Simulation summary

Ge(111) with a full layer of H, one on each top Ge atom, etch step (*Ge)SiH2Cl + H(g) → *Ge• + SiH3Cl(g) (H• breaking the last Si-Ge back bond, from the Si side), 1.25 nm² surface cell; HSE06-D3(BJ)//r2SCAN+rVV10 (remark: not checked against measurements); adsorption energy before reaction (negative if bound) -0.02 eV; reaction energy (from the separated reactants to the separated products) -0.89 eV; reaction energy (from the separated reactants to the adsorbed products, before desorption) -1.28 eV; desorption energy of the gaseous product 0.39 eV
α-cristobalite SiO2(101) with 4.9 single silanols per nm², reaction O-H* + AlMe2Cl → O-AlMe2* + HCl (first ligand exchange), 1.63 nm² cell; HSE06-D3(BJ)//r2SCAN+rVV10 with a CCSD(T) cluster correction (remark: not checked against measurements); adsorption energy before reaction (negative if bound) -1.46 eV; reaction energy (from the separated reactants to the separated products) -0.88 eV; reaction energy (from the separated reactants to the adsorbed products, before desorption) -1.25 eV; desorption energy of the gaseous product 0.37 eV
β-Si3N4(0001) with 6.0 NH2 and 6.0 NH per nm², reaction N-H* + Ti(OEt)4 → N-Ti(OEt)3* + EtOH (first ligand exchange), 1.50 nm² cell; HSE06-D3(BJ)//r2SCAN+rVV10 (remark: not checked against measurements); adsorption energy before reaction (negative if bound) -1.12 eV; reaction energy (from the separated reactants to the separated products) -0.11 eV; reaction energy (from the separated reactants to the separated products, at the best site found) -0.23 eV; reaction energy (from the separated reactants to the adsorbed products, before desorption) -0.62 eV; desorption energy of the gaseous product 0.51 eV
H-terminated Si(100)-(2×1) with one H per dimer atom, reaction Si-H* + SiH2Me2 → Si-SiHMe2* + H2 (ligand exchange on a hydrogen-ended surface), 1.18 nm² supercell; rev-vdW-DF2//r2SCAN+rVV10 (remark: not checked against measurements); adsorption energy before reaction (negative if bound) -0.30 eV; reaction energy (from the separated reactants to the separated products) -0.34 eV; reaction energy (from the separated reactants to the adsorbed products, before desorption) -0.37 eV; desorption energy of the gaseous product 0.03 eV